crystal, space group, method, result
iridium(IV) fluoride (IrF4), "Fdd2, no. 43", DFT-r2SCAN, local magnetic moment on Ir 0.45 μ_B
Na2PbNpS4, P2/m, r2SCAN shifted to the HSE06 gap, n(589 nm) nearly ⊥ bc 2.42; refractive index nb at 589 nm 2.71; refractive index at 589 nm at 4° to the c axis 2.79
Ti4MnRh, "P4/mmm, no. 123", DFT-r2SCAN, DOS(EF) 0.96 per eV per atom
Sr2FeTeO6, "P-1, no. 2", r2SCAN+U, elastic constant C45 1.8 GPa; elastic constant C46 -8.9 GPa; elastic constant C56 5.9 GPa
Sr3Ga3N5, "P-1, no. 2", r2SCAN shifted to the HSE06 gap, calculated excess of the optical onset over the energy gap 0.13 eV; absorption threshold for vertical transitions at α = 10 μm⁻¹ 3.78 eV; direct absorption coefficient at 589 nm 0.00 per μm; ideal solar cell efficiency for a 0.5 μm thick absorber with direct absorption only 9.2 %
PtHI, "Ama2, no. 40", r2SCAN+rVV10, hole effective mass along a 0.51 m_0; b-axis hole effective mass 0.64 m_0; c-axis hole effective mass 2.9 m_0
AcAmN2, R-3m, DFT-r2SCAN, Am 5f orbital occupancy per atom 6.3; occupied Am 5f band center relative to the Fermi level -0.85 eV; N 2p orbital occupancy per atom 3.9; occupied N 2p band center relative to the Fermi level -2.30 eV
half-Heusler ZrPdPb, "F-43m, no. 216", DFT-r2SCAN, E_form -0.6 eV per atom